First-principles data

Crystal; Case; Functional; Remark; avg. bond length (stretching bonds) [angstrom]
α-cristobalite SiO₂(101) slab bearing 4.9 single silanols (≡Si-OH) per square nanometer of surface; band of the O-H stretch of hydrogen-bonded OH bonded to Si (2 modes per cell) at the reacting site before the step Hf-O-H* + SiCl4 → Hf-O-SiCl3* + HCl (earlier: HfCl4 binds at O-H and loses Cl as HCl, then H2O replaces the grafted group's Cl with OH, releasing HCl (three times)), 1.6 nm² cell; rev-vdW-DF2; -; 0.995
clean Si(111)-2×2 with adatoms; band of the antisymmetric Ge-H stretch of GeH3 bonded to Si (2 modes per cell) at the reacting site after the step GeH4(g) → GeH3* + H* (at an adatom and the nearest rest atom (bare Si and bare Si)), 1.5 nm² cell; PBEsol; the product may have lower forms; 1.537